CaCu2SiSe4 (space group I-42m) by PBEsol → average electron effective mass 0.15 m₀